## Nb2CuRh in C2/m
r²SCAN results
average bond length from Rh to its 12 closest atoms: 2.776 angstrom
average bond length from Cu to its 12 closest atoms: 2.778 angstrom

## La2Co2RhNi in C2/m, monoclinic
PBEsol results
average bond length from Rh to its 12 closest atoms: 2.803 angstrom
average bond length from Co to its 12 closest atoms: 2.800 angstrom

## Y2CoRh2Ge in C2/m, monoclinic
r²SCAN results
average bond length from Rh to its 12 closest atoms: 2.856 angstrom
average bond length from Co to its 12 closest atoms: 2.852 angstrom